monoclinic ScAu₈Ga₂ (space group #12), (001) face, t_film = 6.5 Å; PET-OMat-S (machine-learned potential); γ_surf: 0.65 J/m2
monoclinic GeSbSe (space group #12), 2D sheet, layer count 2; PBEsol+D3(BJ); EA: 4.39 eV